First-principles data

At the DFT-r2SCAN level, Cr2GeVS6 (R3) shows a total magnetic moment per atom of 0.00 Bohr magnetons per atom.
According to DFT-r2SCAN, WPt12Al3 (P4/mmm) has a total magnetic moment per atom of 0.00 Bohr magnetons per atom.
At the r²SCAN+U level, Ba2YCo2F11 (P32) shows a total magnetic moment per atom of 0.00 Bohr magnetons per atom.
At the r²SCAN+U level, NiSbO2 (C2221) shows a total magnetic moment per atom of 0.00 Bohr magnetons per atom.